Computed values

indium gallium selenide (In2GaSe3) (space group C2/m, No. 12), Si incorporated on the Ga sublattice, substituted fraction x = 1/6 | optB88-vdW | computed largest energy gap near the Fermi level 0.811 eV | computed ε(lowest unoccupied) − ε(highest occupied) 0.000 eV
AlSBr (space group C2/m, No. 12), Mg incorporated on the Al sublattice, substituted fraction x = 1/12 | SCAN+rVV10 (remark: doubtful: it includes the strain energy of another functional's geometry) | substitutional energy 1.00 eV